DFT results

Compound	System	Method	Remark	Result
In-Ga-Zn oxide (amorphous, 4:1:1 metal atomic ratio)	O atom (bonded to 1 In and 2 Ga at 1.88 to 2.14 Å), pristine structure from quench run 4	r2SCAN with semicore states	such values missed their lab check; a learned potential made the glass	C_Q(¹⁷O) 4.28 MHz
amorphous InGaZnO4 of low density (5.24 g/cm³)	O atom (bonded to 2 In and 2 Zn; 2.68 Å from the defect) at an O vacancy holding one H (charge -1; as H on metal; the missing O was bonded to 1 In, 1 Ga and 1 Zn; nearest metals Ga at 1.8 Å, Zn at 2.1 Å, In at 2.3 Å, Zn at 2.9 Å and Zn at 3.2 Å)	r2SCAN	such values missed their lab check; a learned potential made the glass; it may ionize in a larger cell; metals trap two of the electrons, and in HSE06 such forms are almost never as stable as charge +1	C_Q(¹⁷O) 2.38 MHz; electric field gradient asymmetry parameter 0.88